| Compound | Symmetry | Case | Method | Remark | Result |
|---|---|---|---|---|---|
| W5Si3 | I4/mcm | randomly placed Si atoms on W sites, 6.2 per 100 lattice sites, or 10% of the W sites | GGA-PBEsol | - | typical distance from Si to the nearest Si 2.47 Å; typical distance from Si to the nearest W 2.50 Å; typical distance from W to the nearest W 2.74 Å |
| HfN (hafnium(III) nitride) | Fm$\bar{3}$m | random distribution of Si on the Hf sublattice, Hf-site fraction 24%, overall site fraction 12.0/100 | GGA-PBEsol | the lattice partly rebuilt itself on relaxing; not fully relaxed | typical distance from Si to the nearest Si 2.83 Å; typical distance from Si to the nearest Hf 2.88 Å; typical distance from Si to the nearest N 1.79 Å; typical distance from Hf to the nearest Hf 3.04 Å; typical distance from Hf to the nearest N 2.19 Å; typical distance from N to the nearest N 2.74 Å |
| ZrSi | Cmcm | antisite disorder, long-range order parameter 0.75, where 1 is ordered and 0 random | GGA-PBEsol | the lattice partly rebuilt itself on relaxing; a cell changed shape, which a film might not allow | typical distance from Si to the nearest Si 2.42 Å; typical distance from Si to the nearest Zr 2.69 Å; typical distance from Zr to the nearest Zr 3.09 Å |
| Ru (elemental ruthenium) | P6$_3$/mmc | random distribution of Si on the Ru sublattice, 6.2 defects per 100 lattice sites | GGA-PBEsol | - | typical distance from Si to the nearest Si 3.61 Å; typical distance from Si to the nearest Ru 2.60 Å; typical distance from Ru to the nearest Ru 2.60 Å |
| TiC (titanium(IV) carbide) | Fm$\bar{3}$m | random distribution of Si on the Ti sublattice, Ti-site fraction 12%, overall site fraction 5.8/100 | GGA-PBEsol | - | typical distance from Si to the nearest Si 3.01 Å; typical distance from Si to the nearest Ti 3.00 Å; typical distance from Si to the nearest C 2.05 Å; typical distance from Ti to the nearest Ti 3.00 Å; typical distance from Ti to the nearest C 2.13 Å; typical distance from C to the nearest C 2.97 Å |
| IrSi | Pnma | randomly placed Ir atoms on Si sites, 6.0 per 100 lattice sites, or 12% of the Si sites | GGA-PBEsol | a cell changed shape, which a film might not allow | typical distance from Si to the nearest Si 2.72 Å; typical distance from Si to the nearest Ir 2.39 Å; typical distance from Ir to the nearest Ir 2.65 Å |
| Mo$_3$Si (trimolybdenum silicide) | Pm$\bar{3}$n | random distribution of Si on the Mo sublattice, Mo-site fraction 16%, overall site fraction 12.0/100 | GGA-PBEsol | - | typical distance from Si to the nearest Si 2.59 Å; typical distance from Si to the nearest Mo 2.61 Å; typical distance from Mo to the nearest Mo 2.44 Å |
| Ta2N | P-3m1 | randomly placed Si atoms on Ta sites, 3.0 per 100 lattice sites, or 5% of the Ta sites | GGA-PBEsol | many defects may have changed form on relaxing | typical distance from Si to the nearest Si 3.85 Å; typical distance from Si to the nearest N 2.01 Å; typical distance from Si to the nearest Ta 2.58 Å; typical distance from N to the nearest N 3.02 Å; typical distance from N to the nearest Ta 2.15 Å; typical distance from Ta to the nearest Ta 2.94 Å |